{"formula": "Na₃SF", "sg": "Pnma, #62", "xc": "DFT-HSE06", "calculated Eg^dir [eV]": 3.70, "calculated Eg (with SOC) [eV]": 3.65}